## H_1 on clean TiC(100)
rev-vdW-DF2 results
remark: not checked against measurements
adsorption energy from the free atom (negative if bound): -2.884 eV

## Pb adatom on Ir(111)
DFT (PBEsol) results
remark: the same calculation in r2SCAN+rVV10 missed its lab check on metal adatoms
adsorption energy from the free atom (negative if bound): -4.654 eV

## a single Co adatom on one layer of pseudomorphic Rh on Cu(111)
r²SCAN+rVV10 results
remark: this method missed its lab check on metal adatoms; the slab's magnetism may be an artefact; the added element's arrangement is assumed
adsorption energy from the free atom (negative if bound): -3.574 eV

## single W adatom on the Ta_0.75Mo_0.25 top layer of Ta(110)
DFT (PBEsol) results
remark: the same calculation in r2SCAN+rVV10 missed its lab check on metal adatoms; the added element's arrangement is assumed
adsorption energy from the free atom (negative if bound): -7.476 eV

## Mn adatom on Rh(111)
DFT (PBEsol) results
remark: the same calculation in r2SCAN+rVV10 missed its lab check on metal adatoms
adsorption energy from the free atom (negative if bound): -3.982 eV

## single Mo adatom on the Al_0.75Ga_0.25 top layer of Al(111)
DFT (PBEsol) results
remark: the same calculation in r2SCAN+rVV10 missed its lab check on metal adatoms; the adatom is metastable, as it's lower once it enters or rearranges the surface; functionals disagree on its spin; the added element's arrangement is assumed
adsorption energy from the free atom (negative if bound): -3.941 eV

## F_1 on clean TaC(100)
RPBE results
remark: not checked against measurements
adsorption energy from the free atom (negative if bound): -5.087 eV

## a single Hf adatom on bare WC(0001), ending in W
RPBE results
remark: the same calculation in r2SCAN+rVV10 missed its lab check on metal adatoms
adsorption energy from the free atom (negative if bound): -4.881 eV

## a single In adatom on Ni(100)
r²SCAN+rVV10 results
remark: this method missed its lab check on metal adatoms
adsorption energy from the free atom (negative if bound): -3.707 eV

## single Pd adatom on the diamond(111)–H surface at full termination, one H per top C site
HSE06+D3(BJ)//r²SCAN+rVV10 results
remark: the same calculation in r2SCAN+rVV10 missed its lab check on metal adatoms; D3's coefficients switch near this geometry
adsorption energy from the free atom (negative if bound): -0.919 eV

## Pt/1T-SnS<sub>2</sub> monolayer (single adatom)
r²SCAN+rVV10 results
remark: this method missed its lab check on metal adatoms
adsorption energy from the free atom (negative if bound): -4.972 eV

## Pt/1T-PtS<sub>2</sub> monolayer (single adatom)
rev-vdW-DF2 results
remark: the same calculation in r2SCAN+rVV10 missed its lab check on metal adatoms
adsorption energy from the free atom (negative if bound): -3.279 eV